Calculated properties

Formula; Symmetry; System; Functional; Remark; Result
gas-phase reaction CrO2Et2 → CrO2HEt + C2H4; -; -; transition-state theory on ωB97M-V; not checked against measurements; "log10 of the high-pressure rate constant in s⁻¹ (200 °C) -1.8; log10 of the high-pressure rate constant in s⁻¹ (300 °C) 0.8; log10 of the high-pressure rate constant in s⁻¹ (400 °C) 2.7"
the reaction Mo(CH2CHCH2)Cp(CO)* → Mo(CH2CHCH2)(CO)* + (Cp)* on Mo(110); -; -; rev-vdW-DF2; DFT didn't follow the whole path; "Mo-C distance in the transition state (breaking bond) 2.33 Å; magnitude of the transition state's imaginary frequency (rigid slab) 90 cm-1; net Bader charge on the adsorbate in the transition state -1.86 e; zero-point correction to the forward barrier -0.10 eV"
the reaction AlH(CH3)2I* → AlH(CH3)2* + I* on Al-terminated θ-CuAl2(001); -; -; RPBE//rev-vdW-DF2; this method puts whole depositions too far uphill; reaction energy (each species adsorbed separately) 0.05 eV
AlMe2Cl adsorbed on β-Si3N4(0001) with 6.0 F and 6.0 NH per nm²; -; 0.67 intact molecules per nm²; CCSD(T)-corrected RPA+rSE//r2SCAN+rVV10; "not checked against measurements; counts from the monomer, though the vapour can be largely dimers"; adsorption energy (negative if bound) -0.81 eV
hydroxylated ZrO2(-111) in the monoclinic phase, with 4.5 bridging OH/nm²; -; reaction HfCpCl3 → Hf(C5H5)Cl2* + Cl* (HfCpCl3 = trichloro(cyclopentadienyl)hafnium), slab cell with a surface area of 1.33 nm²; ωB97M-V//r2SCAN+rVV10; r2SCAN+rVV10 missed its lab check on barriers; transition-state energy (relative to the separated reactants) -2.37 eV
amorphous In-Ga oxide (In:Ga = 1:2); -; "O atom (bonded to 2 In and 1 Ga; 3.67 Å from the defect) at interstitial H (charge -1; as a hydroxyl; nearest metals Ga at 2.4 Å, In at 2.5 Å, In at 2.8 Å, Ga at 2.9 Å and Ga at 3.0 Å)"; DFT-r2SCAN; "such values missed their lab check; a learned potential made the glass; it may ionize in a larger cell; metals trap two of the electrons, and in HSE06 such forms are almost never as stable as charge +1"; "quadrupole coupling C_Q of ¹⁷O 5.30 MHz; field-gradient asymmetry η 0.67"
alpha-Al2O3; R-3c; N on O's site, neutral, 1 unpaired electron, 1e20 defects/cm³; HSE06 (partly with r2SCAN force constants) + T-matrix and Boltzmann transport; "the same calculation in r2SCAN missed its lab check; leaves out scattering by the defect's spin or reorientation"; "mean phonon-defect scattering rate (2 THz) 0.036 ns⁻¹; mean phonon-defect scattering rate (3 THz) 0.21 ns⁻¹; mean phonon-defect scattering rate (4 THz) 0.78 ns⁻¹; mean phonon-defect scattering rate (6 THz) 6.5 ns⁻¹; mean phonon-defect scattering rate (8 THz) 23 ns⁻¹; mean phonon-defect scattering rate (12 THz) 48 ns⁻¹"
glassy AlN; -; reaction Al-N + HCl → Al-Cl + H-N of one molecule with one Al-N bond, at one 1.89 Å bond picked as typical, with the attacked Al bonded to 4 N, and the leaving N to 4 Al at angles of 100°, 121° and 122° to the bond, before the molecule comes; r2SCAN+rVV10; a learned potential made the glass; "Bader charge of the attacked Al 2.42 e; Bader charge of the leaving N -2.39 e"
clean Ge(111)-2×2 with adatoms; -; "reaction GeH4(g) → GeH3* + H* (dissociative adsorption; GeH3 goes to the Ge rest atom and H to the Ge adatom) at an adatom and the nearest rest atom (bare Ge and bare Ge), 1.66 nm² cell"; HSE06-D3(BJ)//r2SCAN+rVV10; r2SCAN+rVV10 missed its lab check on barriers; "activation barrier (from the adsorbed state) 0.84 eV; transition-state energy (relative to the separated reactants) 0.45 eV; reverse barrier 1.69 eV; overall barrier (largest rise from any state to a later one) 0.84 eV"
low-cristobalite SiO2(101) carrying 4.9 single silanol (≡Si–OH) sites per nm²; -; "etch step (*O)3TiF + H2O(g) → (*O)2TiF(OH)···*OH (H2O adding across the Ti-O back bond; Ti in place of the reacting Si atom), 1.63 nm² slab model"; transition-state theory on HSE06-D3(BJ)//r2SCAN+rVV10 with a CCSD(T) cluster correction; r2SCAN+rVV10 missed its lab check on barriers; "log10 of the rate of crossing the barrier in s⁻¹ (from the gas at 1 Torr, per free site, 25 °C) -0.1; log10 of the rate of crossing the barrier in s⁻¹ (from the gas at 1 Torr, per free site, 250 °C) 0.8; log10 of the rate of crossing the barrier in s⁻¹ (from the gas at 1 Torr, per free site, 600 °C) 1.4; log10 of the rate constant of crossing the barrier in s⁻¹ (from the adsorbed state, 25 °C) 1.2; log10 of the rate constant of crossing the barrier in s⁻¹ (from the adsorbed state, 250 °C) 6.3; log10 of the rate constant of crossing the barrier in s⁻¹ (from the adsorbed state, 600 °C) 9.0"
Co single atom on pristine 1H-phase WS2 monolayer, free-standing; -; -; rev-vdW-DF2 on r2SCAN+rVV10 geometries; the same calculation in r2SCAN+rVV10 missed its lab check; "binding energy (at its deepest site, against the free atom, positive if bound) 2.50 eV; energy relative to the free atom (at the transition state for passing through) 0.46 eV"
non-crystalline InGaZnO4; -; "O atom (bonded to 3 In and 1 Ga; 2.58 Å from the defect) at an O vacancy (charge +2; the missing O was bonded to 3 In and 1 Zn; nearest metals In at 2.2 Å, Zn at 2.3 Å, In at 2.4 Å, In at 2.6 Å and Ga at 3.1 Å)"; DFT-r2SCAN; "such values missed their lab check; a learned potential made the glass"; "quadrupole coupling C_Q of ¹⁷O -0.77 MHz; field-gradient asymmetry η 0.79"
WH2F4 → WH2F3 + F (gas phase); -; -; B2GP-PLYP-D3(BJ)//ωB97X-D3(BJ); not checked against measurements; bond dissociation energy at 0 K 4.86 eV
Al(Me-amd)(CH3)2 adsorbed on Al-terminated RuAl(100); -; Me-amd: N,N'-dimethylacetamidinate; optB88-vdW//rev-vdW-DF2; the same calculation in rev-vdW-DF2 missed its lab check; "adsorption energy (negative if bound) -1.94 eV; formation energy (against Al(s), CH4(g), NH3(g) and H2(g)) 2.36 eV"
an adatom of O on free-standing monolayer WSe2 (2H) under 2% biaxial compression; -; -; rev-vdW-DF2; "the same atoms are lower as another defect; not checked against measurements"; formation energy when neutral (from O2 gas) 0.41 eV
non-crystalline Ga2O3; -; mean spectrum of 8 random O atoms, sample 2, generated by quenching, no defect introduced, smeared by 1 eV, energy axis anchored to the peak position measured for ZnO; r2SCAN with half a core hole; "not checked against measurements; a learned potential made the glass"; "peak cross-section of the O K-edge absorption (1st of 2 peaks) 1.07 Mb; peak cross-section of the O K-edge absorption (2nd of 2 peaks) 0.99 Mb"